With derived from HSE06, and from the study of a defect (r2SCAN, against HSE06's band edges), we obtain for V on Ge's site in post-perovskite MgGeO3 (Cmcm) a separation of the V acceptor level EA from the nearer of EV and EC of 1.40 eV.